Computed values

HgGaTeI (#156), sheet, 3 ML by rVV10 (remark: doubtful: the gap is so narrow that the bands may be crossed or inverted) -> computed bandgap 0.07 eV
V-Mn-Co compound V6MnCo (#123), neutral hydrogen at an interstitial site (H_i), 32-site supercell by r2SCAN-L -> density of electronic states g(E) within roughly 0.4 eV on either side of the Fermi level 0.874 states/eV per atom
LaIrRhAs2 (Cmme), Si substituting for As (4-fold site), 1 in 12 by GGA-PBEsol -> density of electronic states g(E) within roughly 0.4 eV on either side of the Fermi level 0.586 states/eV per atom
scandium silver telluride (ScAgTe2) (#164) by HISS+SOC -> computed bandgap 0.92 eV
WMoGeSi3 (Cmcm), Ga substituting for Ge, 16.7% Ga by GGA-PBEsol -> density of electronic states g(E) within roughly 0.4 eV on either side of the Fermi level 0.196 states/eV per atom
L12 MnPt3 (Pm-3m), (311) surface, 5.8 Å film by HSE -> vacuum work function 4.82 eV
Cd2OSe (#36), (110) surface plane, 3.6 Å thick by r²SCAN -> E_surf 0.33 J/m²
tungsten vanadium oxide (WV2O6) (#136), phosphorus replacing oxygen (P_O) (site 1 of 2), 1 out of 24 by r²SCAN -> unit-cell parameter a 4.712 Å, unit-cell parameter c 8.841 Å, avg. dopant–NN distance (3 neighbors) 2.236 Å, atomic volume change ΔΩ/Ω0 3.655 %
ScAsO4 (Cmcm) by GAM -> computed bandgap 2.91 eV
Ba-Ga-Al compound BaGa2Al4 (#65), (100) surface plane, 9.0 Å thick by GGA-PBEsol -> vacuum work function 3.57 eV
Cd4SnS4Se (#160) by PET-OMat-S (machine-learned potential) -> bulk modulus K 62 GPa
Y3Sb2S (#164) by GGA-PBEsol -> bulk modulus K 74 GPa
lutetium hafnium nitride (Lu3HfN4) (#65) by PET-OMat-S (machine-learned potential) -> V/N 12.8 Å3/atom
AlB2-type VB2 (P6/mmm), (10-11) surface, 11.7 Å film by r2SCAN+D3(BJ)-ATM -> vacuum work function 4.66 eV [experiment: VB2 (P6/mmm): work function 3.88 eV (probably effective work function, type uncertain, thermionic emission)]
TaMo2Se6 (Cm) by r2SCAN+D3(BJ) -> V/N 20.8 Å3/atom
MoIr2, (001) film, about 11 Å thick ({0001} on the underlying hexagonal axes), with Ni for the outermost Ir by vdW-DF2 -> density of electronic states g(E) within roughly 0.2 eV on either side of the Fermi level 0.951 states/eV per atom
hafnium zinc carbide (Hf2ZnC) (#11), neutral hafnium self-interstitial (Hf_i), 32-site supercell by r²SCAN -> maximum host-atom displacement 0.951 Å
Sc5BiTe4 (C2/m) by r²SCAN -> density of electronic states g(E) within roughly 0.4 eV on either side of the Fermi level 0.724 states/eV per atom
Mg4Zn4S5Te3 (#156), bismuth replacing tellurium (Bi_Te) (site 3 of 3), 1 out of 9 by LDA (remark: doubtful) -> total spin moment per cell 0.077 Bohr magnetons, maximum spin magnetic moment on a single atom 0.017 Bohr magnetons
cubic inverse perovskite Ca3GeO, sulfur replacing oxygen (S_O), 1 out of 8 by LDA -> energy of substitution 4.03 eV
Mn-Al-Ga compound Mn3Al9Ga (#8), pair in the close arrangement by r²SCAN -> unit-cell parameter a 12.99 Å, b lattice parameter 7.510 Å, unit-cell parameter c 7.826 Å, shortest Ga–Ga distance 2.736 Å
yttrium palladium bismuth antimonide (Y2Pd12BiSb) (#139) by BEEF-vdW -> ΔEf -0.58 eV/atom
Ti-Mo compound Ti3Mo2, (0001) film, approximately 9 Å thick, {111} in cubic notation by HSE -> vacuum work function 3.63 eV
BeCdGeO4 (I-4), B substituting for Be, 1 in 5 by HSE -> computed maximum bandgap in the neighbourhood of the Fermi energy 3.897 eV, computed energy gap between occupied and unoccupied states 0.000 eV
TiSn3S6Te2 (#156), phosphorus replacing sulfur (P_S) (site 3 of 6), 1 out of 24 by rVV10 -> density of electronic states g(E) within roughly 0.4 eV on either side of the Fermi level 0.294 states/eV per atom
V2NiCu (P4/mmm), (110) surface, 8.8 Å film by r²SCAN -> average nearest-neighbor distance 2.458 Å, film thickness measured between the outermost atomic centers 7.013 Å, separation of the closest pair of atoms 2.421 Å
Ti3Rh2NiGaAl2 (#38), neutral vacant rhodium site (Va_Rh), 27-site supercell by r²SCAN -> average outward displacement of the defect's nearest neighbors -0.007 Å, maximum host-atom displacement 0.176 Å
indium gallium aluminum antimonide (In2Ga4AlSb7) (#44), neutral indium-on-antimony antisite (In_Sb) (next to 1 Al and 3 Ga), 28-site supercell by optPBE-vdW (remark: doubtful) -> total spin moment per cell 0.219 Bohr magnetons, maximum spin magnetic moment on a single atom 0.032 Bohr magnetons
GaAlNP (#156), (11-20) surface plane, 3.5 Å thick by PBEsol+D3(BJ) -> VBM depth below vacuum 5.68 eV
In5N2As3 (#8), sulfur replacing nitrogen (S_N), 1 out of 6 by r2SCAN+SOC (remark: doubtful: it includes the strain energy of another functional's geometry) -> energy of substitution -1.71 eV
Sc3AsSe (#11) by GGA-PBEsol -> V/N 21.0 Å3/atom
zinc molybdenum oxide (Zn3Mo2O9) (#11), bismuth replacing molybdenum (Bi_Mo) (site 2 of 2), 1 out of 4 by r²SCAN -> unit-cell parameter a 7.746 Å, b lattice parameter 7.117 Å, unit-cell parameter c 8.313 Å, avg. dopant–NN distance (4 neighbors) 2.004 Å, atomic volume change ΔΩ/Ω0 -0.440 %